First-principles data

PBEsol gives Y3CoAl3Si2 [P31m] a DOS within ~0.4 eV of EF of 0.358 states/eV per atom.

PBEsol gives a tetragonal RhPt2(0 0 1) slab [I41/amd] (11.6 Å film) a DOS within ~0.2 eV of EF of 1.930 states/eV per atom.

PBEsol predicts that La6PS5 [C2/m] has a lowest ω_opt(Γ) (< 0 if imaginary) of 93.01 cm^-1.

DSH gives a neutral native C interstitial in trigonal CsRbPtC2 [P3m1] (30-atom cell) (remark: doubtful) a calculated largest Eg near the Fermi energy of 1.714 eV and a calculated E_gap (HOMO-LUMO) of 1.714 eV.